Calculations on NbSe$_4$Zr (space group P2/m, No. 10) with HSE06+D3(BJ) yield a V/N of 22 Å³/atom. With DFT (LDA), we obtain for Ag$_2$GaS$_4$Sc (space group I$\bar{4}$, No. 82) a V/N of 21 Å³/atom.